DFT results

compound & symmetry & system & method & result \\
\hline
K3Mg2O6Sb & C2/m, No. 12 & (001) slab & r2SCAN+rVV10 & semilocal ionisation energy 1.25 eV; semilocal electron affinity -2.78 eV \\
CsCu3K2P2 & R-3m, No. 166 & - & DFT-r2SCAN & volume 25 Å³/atom \\
Al2MgO4 spinel & Fd-3m, No. 227 & - & DFT-HSE06 & net moment 0.0 μB/atom \\
LiIn5Se8 & F-43m & - & DD-r2SCANH with spin-orbit coupling & calculated band gap 0.9 eV \\
Ga2Cr7Te16 & R-3m & - & r2SCAN+D4 & energy of formation -0.3 eV/atom \\
Ti2CO & I41/amd & - & DFT-r2SCAN & bulk modulus 239 GPa \\
Cd2SeTe & R3m, No. 160 & - & DFT-HSE06 & calculated band gap 1.1 eV \\
Ca2O6PbZr & P-1, No. 2 & (001) slab & DFT-r2SCAN & ionization energy 4.5 eV \\